Computed values

[HSE12] tetragonal AgIr7 [P4/mmm]: density of states within about 0.2 eV of the Fermi level = 0.648 states/eV per atom